We ran PBE0-D3(BJ)//ωB97X-D3(BJ) on the gas-phase ligand-exchange reaction Rh(CH<sub>2</sub>CHCH<sub>2</sub>)(CO)<sub>2</sub> + GeH<sub>4</sub> → RhH(CO)<sub>2</sub> + GeH<sub>3</sub>CH<sub>2</sub>CHCH<sub>2</sub> (remark: not checked against measurements) and found that its enthalpy of the singlet transition state for step 2 of 2 relative to the separated reactants at 298 K is 57.3 kJ/mol.